compound & system & functional & remark & gallium-69 contact hyperfine constant [MHz] & b(⁶⁹Ga) (axial hf term, A∥ = a + 2b) [MHz] \\
\hline
hexagonal GaN & potassium substitutional on gallium (KGa), charge -1, spin 1/2, about Cs symmetry, nucleus: Ga with 4 N at 1.93 to 1.95 Å, 4.59 Å from the atom with the most spin, mean of 2 alike & r2SCAN on HSE06 geometries & rough, as it's sensitive to the k-mesh; the isotropic part lacks core polarization; in a test radical the isotropic part was over 25% off the all-electron value & 1.98 & 3.09 \\